First-principles data

formula; case; functional; remark; ionization energy (IE) from the bulk VBM to the mean vacuum level of the two faces [eV]
freestanding ZrO2 membrane with (010) faces and 6 cation layers, derived from the monoclinic P21/c polymorph; 2×1 lateral cell, bare surfaces; r2SCAN+rVV10; "the same calculation in HSE06 missed its lab check; the k-mesh can miss a band edge"; 8.08
vacuum-separated HfO2 (001) slab containing 5 cation planes and constructed from the tetragonal structure (space group P42/nmc); indices in the a, b, c = 3.6, 3.6, 5.2 Å setting, adsorbate-free; r2SCAN+rVV10; "the same calculation in HSE06 missed its lab check; it may have no barrier to the lower form; only metastable; the k-mesh can miss a band edge"; 8.28